DFT results

compound; system; method; remark; mean initial-state O 1s binding-energy shift (relative to the same atoms without the defect) [eV]
a-InGaZnO4 model prepared by cooling at 270 K/ps; "12 O atoms (those within 4 Å of the defect) at an O vacancy (charge 0; the missing O was bonded to 2 In and 1 Zn; nearest metals Zn at 1.7 Å, In at 1.9 Å, In at 2.4 Å, Zn at 2.9 Å and Zn at 3.1 Å)"; r²SCAN; "not checked against measurements; a learned potential made the glass"; 0.13